Simulation summary

With r2SCAN, we obtain for V_O defect in amorphous In-Ga-Zn oxide, In/Ga/Zn = 5/1/6 (sample of 27 electron-trapping sites, Fermi energy at the conduction band edge) (remark: a learned potential made the glass; not checked against measurements) a share of sites most stable in charge state +2 of 89 % and a share of sites most stable in charge state 0 of 11 %.